Computed values

r²SCAN+rVV10 run on H2O on anatase TiO2(101) after fluorination to 5.2 terminal and 5.2 bridging F per nm², undissociated, 0.86 molecules/nm² finished: shortest O-Ti bond length between adsorbate and surface = 2.25 Å, O-H(ads)···F hydrogen bond length (shortest, H···F) = 1.86 Å, largest-magnitude change in O-H bond length on adsorption (signed) = 0.013 Å
r²SCAN on r²SCAN+rVV10 geometries run on a free-standing (001) film of 4 cation layers cut from tetragonal (P42/nmc) ZrO2, indexed on a 3.6 × 3.6 × 5.2 Å cell, with 2 H2O taken up on each face per 26 Å² cell (remark: not checked against measurements) finished: E_rel of the parent crystal (reference: bulk monoclinic P21/c) = 79.8 meV per cation